First-principles data

We ran r²SCAN on VCo5 (Cmmm, No. 65) and found that its bulk modulus is 187 GPa.